First-principles data

compound & method & result \\
\hline
CdSiAs2(110) (I-42d)/Pb2ZrTiO6(100) (I4mm) [perovskite (110)] junction & r2SCAN+rVV10 & minimum atom–atom distance between film and substrate 1.63 angstrom \\
YP(100) (Fm-3m)/AuI(001) (P42/ncm) junction & r2SCAN+rVV10 & minimum atom–atom distance between film and substrate 3.35 angstrom; interfacial dipole energy -0.05 eV \\
CuAl2(211) (I4/mcm)/CaF2(111) (Fm-3m) junction & r2SCAN+rVV10 & minimum atom–atom distance between film and substrate 1.86 angstrom; interfacial dipole energy 1.48 eV \\
Pm-3m TaIr3(100) on P4/nmm TmOI(001) & r2SCAN+rVV10 & minimum atom–atom distance between film and substrate 2.88 angstrom; interfacial dipole energy 1.21 eV \\